| Formula | Symmetry | System | Method | Remark | Result |
|---|---|---|---|---|---|
| Hf2PdNiSi2 | R3m | - | PBEsol | - | hole mass (harmonic mean over directions) 0.699 m_e; shear modulus (Hill average) 75.50 GPa; Young's modulus (Hill average) 195.9 GPa; elastic constant C11 263.2 GPa; elastic constant C12 114.9 GPa; elastic constant C13 104.2 GPa |
| YPd2Si2 | I4/mmm | Pt substituting for Pd, 5.56% Pt | LDA | - | density of states within about 0.4 eV of the Fermi level 0.492 states/eV per atom |
| LuSF(11-20) | R-3m | 7.8 Å slab | r2SCAN | - | ionization potential 5.75 eV |
| Mg3CdSn2O8 | C2/m | Nb substituting for Sn, 1 in 4 | vdW-DF-cx | - | net spin moment of the cell 0.906 μB |
| InTiF5 | Imm2 | (010) surface, 4.5 Å film | HSE06 | - | ionization potential 8.01 eV |
| In2Al8N8SbAs | P-4 | - | PET-MAD-S 1.6 (machine-learned potential) | - | volume 13.7 Å³ per atom |
| ordered Hf<sub>0.25</sub>Ti<sub>0.75</sub>Ge<sub>0.5</sub>Si<sub>1.5</sub> | C2 | antimony dopant on a germanium site (10-fold site), 1/6 substitution | HISS | - | density of states within about 0.4 eV of the Fermi level 0.244 states/eV per atom |
| Ti<sub>3</sub>In(110) | Fm-3m | 6.9 Å slab | AM05 | doubtful: the cell's symmetry or starting geometry may have kept it from a lower structure | work function 3.75 eV |
| FeCoP4 | P2/m | Sb substituting for P (next to 2 Co, 1 Fe and 1 P), 1 in 16 | r2SCAN+rVV10 | doubtful: it includes the strain energy of another functional's geometry | substitution energy 1.34 eV |
| Zn<sub>2</sub>SbPI<sub>2</sub> | Pm | - | rev-vdW-DF2 | doubtful: the gap is so narrow that the bands may be crossed or inverted | calculated band gap 0.04 eV |
| MoVSe<sub>2</sub>Te<sub>2</sub> | P3m1 | gallium dopant on a molybdenum site, 1/4 substitution | rVV10 | - | substitution energy 2.36 eV |
| ordered Sn<sub>0.4</sub>Ge<sub>0.6</sub> | Cm | neutral tin antisite on the germanium site (site 2 of 6), cell size N<sub>atoms</sub> = 30 | PBEsol | - | density of states within about 0.4 eV of the Fermi level 0.082 states/eV per atom |
| Sc4SiTe3 | P2/c | S substituting for Te (site 1 of 3), 1 in 12 | HSE06 | - | density of states within about 0.4 eV of the Fermi level 0.356 states/eV per atom |
| BaAg<sub>2</sub>Al(10-10) | P6<sub>3</sub>/mmc | 4.0 Å slab | r2SCAN+SOC | - | density of states within about 0.2 eV of the Fermi level 0.835 states/eV per atom |
| Cu<sub>8</sub>In<sub>3</sub>Sn | Cm | neutral nitrogen at an interstitial site, 36-atom cell, chemical potentials of the pure elements | PBEsol | - | defect formation energy 2.27 eV |
| Ba<sub>2</sub>ZrCrO<sub>6</sub> | Fm-3m | indium dopant on a chromium site, 1/4 substitution | HLE17 | - | density of states within about 0.4 eV of the Fermi level 0.430 states/eV per atom; spin polarisation near the Fermi level 65.14 %; net spin moment of the cell 5.002 μB; largest spin moment on one atom 2.145 μB |
| ordered ZnS<sub>0.25</sub>Te<sub>0.75</sub> | I-42m | - | SOGGA | doubtful: it includes the strain energy of another functional's geometry | energy of formation -0.42 eV per atom |
| NbVW | Imma | - | HSEsol | - | density of states within about 0.4 eV of the Fermi level 0.357 states/eV per atom |
| BaMgS<sub>2</sub>(010) | Pmmn | 12.5 Å slab | HSE06 | - | calculated band gap 3.01 eV |
| Zr<sub>4</sub>GaGeC<sub>2</sub> | P-6m2 | neutral zirconium self-interstitial, cell size N<sub>atoms</sub> = 32 | PBEsol | - | density of states within about 0.4 eV of the Fermi level 0.392 states/eV per atom |
| W2S2TeSe | Imm2 | - | MS-PBEl | doubtful: it includes the strain energy of another functional's geometry | energy of mixing from WSSe and WSTe in the P-6m2 structure -2.655 meV/atom |
| Ir<sub>2</sub>MnTe<sub>6</sub> | C2/m | - | PET-OMat-S (machine-learned potential) | - | volume 23.8 Å³ per atom |
| In<sub>6</sub>AlP<sub>2</sub>As<sub>5</sub> | Cm | - | HSE06 | - | calculated widest gap near the Fermi level 0.814 eV; calculated gap between filled and empty levels 0.814 eV |
| ordered Ge<sub>1.5</sub>Si<sub>2.5</sub>C<sub>3</sub> | P1 | sulfur dopant on a carbon site (site 6 of 6), 1/12 substitution | LDA | - | density of states within about 0.4 eV of the Fermi level 0.153 states/eV per atom |